Computed values

Ca₃CdTa₄O₁₄ [R3̄m, #166]; HSE06; theoretical energy gap 4.30 eV
BePdCl₆ [P1, #1]; r2SCAN; net magnetization 0.00 Bohr magnetons per atom
Fe₃Co₄Al [R3̄m, #166]; r2SCAN; maximum local magnetic moment 3.07 μB; net magnetization 1.91 T; absolute spin polarisation at the Fermi level 89 %; energy of the lowest non-ferromagnetic order relative to the ferromagnetic state 101 meV per magnetic atom
LiNdCl₄ [I4₁/a, #88]; HSE06 (remark: 4f levels left out); theoretical energy gap 5.96 eV
La₄₇MgNi₁₅N [Cm, #8]; PBEsol; density 6.94 g/cm^3; formation energy ΔEcp relative to the most competing phases 31 meV/atom; density of states at the Fermi level 1.14 per eV per atom
Na2Lu4Si8PN17 [Cm]; r2SCAN; density 5.47 g/cm^3; formation energy ΔEcp relative to the most competing phases 29 meV/atom; cohesive energy of the solid 5.82 eV atom⁻¹
CaNi₄B(101̄1) surface [P6/mmm, #191], without spin polarization; PBEsol; surface energy per unit area 1.99 J/m2
MgHfTe₃ [R3̄, #148]; r²SCAN+rVV10; cell volume per atom 29.7 A^3/atom
Y₃AlO₆ [R3̄, #148]; HSE06; theoretical energy gap 6.37 eV
Ni₁₀Ir₅OsTe₃₂ [C2, #5]; r2SCAN; formation energy -0.24 eV atom⁻¹
Pt₃Cd₂P [P4₁32, #213]; r2SCAN; density 14.16 g/cm^3; formation energy ΔEcp relative to the most competing phases 82 meV/atom; cohesive energy of the solid 4.16 eV atom⁻¹; density of states at the Fermi level 0.35 per eV per atom
ZnMo₂O₄ [C2/m, #12]; r²SCAN+U; cell volume per atom 12.9 A^3/atom